{"formula": "orthorhombic Hf3Nb5N8", "sg": "Pmm2, No. 25", "xc": "GGA-PBEsol", "volume [Å3/atom]": 10.8}
{"formula": "HfZrN", "sg": "Cmmm", "xc": "LAK", "D(E_F) [states/eV per atom]": 0.399}
{"formula": "tetragonal MgSn3O4", "sg": "P4mm, No. 99", "xc": "r²SCAN+rVV10", "average electron effective mass [m₀]": 0.47}
{"formula": "rutile titanium dioxide", "case": "ε_biax = -3% in the (100) plane", "xc": "LDA", "lowest Γ-point phonon frequency excluding acoustic modes (imaginary reported as negative) [1/cm]": 134.4}
{"formula": "boron antimonide", "case": "2D sheet, ε_biax = +1.2% in plane", "xc": "GGA-PBEsol", "calculated E_gap [eV]": 0.36}
{"formula": "Te", "sg": "C2/m", "xc": "GGA-PBEsol", "remark": "doubtful", "DOS near E_F (about ±0.2 eV) [states/eV per atom]": 0.354}
{"formula": "PtPdSi4", "sg": "R-3m", "xc": "GGA-PBE", "enthalpy of formation [eV atom⁻¹]": -0.13}
{"formula": "InGaPBi", "sg": "R3m", "xc": "PBE+D3(BJ)", "remark": "without LO-TO splitting", "highest optical phonon frequency at Γ [1/cm]": 322}